DFT results

formula	space group	system	functional	remark	result
amorphous oxide of In and Zn in the atomic ratio 2:1	-	O atom (bonded to 3 In; to 2 In and 2 Zn without the defect; 3.66 Å from the defect) at interstitial H (charge -1; as a hydroxyl; nearest metals Zn at 2.4 Å, Zn at 2.5 Å, In at 2.7 Å, In at 2.8 Å and In at 3.0 Å)	r2SCAN	not checked against measurements; a learned potential made the glass; metals trap two of the electrons, and in HSE06 such forms are almost never as stable as charge +1; includes a lasting rearrangement of the glass; without the cell's charged background, about 0.2 eV higher per unit of positive charge; with the core hole its sign may differ	ΔE_B(O 1s, initial state) with respect to the pristine-film O average -0.67 eV; change in the atom's initial-state O 1s binding energy on introducing the defect -0.58 eV
chlorinated (-111)-oriented slab of monoclinic HfO2 with 9.2 × 10¹⁴ chlorine atoms per cm²	-	reaction Hf* + Cl* + NH3(g) → Hf(NH2)* + HCl(g) at a top Hf atom (originally bonded to 4 O and 3 Cl), 1.31 nm² cell	rev-vdW-DF2//r²SCAN+rVV10	not checked against measurements; a state may be metastable; includes the strain of a crowded layer; may include a rearrangement of the surface	ΔE_rxn for the ligand-uptake step -0.24 eV
diamond cubic Si	Fd-3m	Al on Si's site next to S on Si's site, in its lowest form at each charge	DD-r²SCAN	-	relaxation volume ΔV_rel of the 0 charge state 5.2 Å³; biaxial strain coefficient of the defect formation energy ((001) plane, tensile positive), lowest value over all orientations, charge state 0 -53 meV/%; maximum dE_f/dε over defect orientations for biaxial tensile strain in the (001) plane, charge state 0 -17 meV/%; strain derivative of the defect formation energy for uniaxial stress along [110] (tensile strain positive), charge state 0, minimum over defect orientations -62 meV/%; strain derivative of the defect formation energy for uniaxial stress along [110] (tensile strain positive), charge state 0, maximum over defect orientations 13 meV/%
adsorbate-free Mo(110)	-	band of the antisymmetric C-H stretch of CH3 bonded to Mo and Si (2 modes per cell) at the reacting site before the step Cl* + SiMe3* → SiMe3Cl (earlier: SiMe3Cl dissociates at its bond to Cl), 1.1 nm² cell	PBEsol	not checked against measurements	IR intensity per cell with the field normal to the surface 0.0 km/mol
intermetallic TiAl3	#139	mode I cleavage on (100), D022 structure, cut between atomic planes 1.91 Å apart, with Ti and Al outermost on both sides	r2SCAN	not checked against measurements; r2SCAN probably overstates the clean faces' magnetism	relaxed work of separation W_sep in the 1×1 surface cell (both surfaces combined) 3.95 J m-2; sum of the unrelaxed surface energies of the two cleavage faces (γ_1 + γ_2) 3.97 J m-2; peak tensile stress in unrelaxed cleavage 25.7 GPa; critical opening δ_c at peak cohesive stress 0.67 Å; rigid decohesion energy per bond crossing the cleavage plane 0.51 eV
rutile SnO2	P42/mnm	Ni on Sn's site, charge -1, spin 3/2, about D2h symmetry, nucleus: Ni with 6 O at 2.00 to 2.03 Å, part of the defect and with the most spin	r²SCAN on HSE06 geometries	not checked against measurements; the ground state is unsure	NQCC of ⁶¹Ni -54.0 MHz
HF(ads) → F(ads) + H(ads) on Rh(111) with 11.9 F atoms per nm² preadsorbed	-	1.01 nm² cell	rev-vdW-DF2	this method missed its lab check on clean surfaces' barriers; the barrier may be too high, as the path starts above the reactants' lowest state; a lower path, on which other bonds change too, may exist; only an estimate, as no saddle converged	reverse barrier referenced to the products adsorbed separately 0.25 eV; transition-state energy relative to the gas-phase reactant 1.92 eV
perfect crystal of hcp Ru	-	pulled normal to (11-21) at 0 K with the lateral lattice held and no shear, in its smallest cell, which allows no slip, tension positive	r2SCAN	-	axial stress at an applied strain of 0% 0.0 GPa; axial stress at an applied strain of 3% 16.0 GPa; axial stress at an applied strain of 6% 27.9 GPa; axial stress at an applied strain of 9% 36.4 GPa; axial stress at an applied strain of 12% 42.2 GPa; axial stress at an applied strain of 15% 45.8 GPa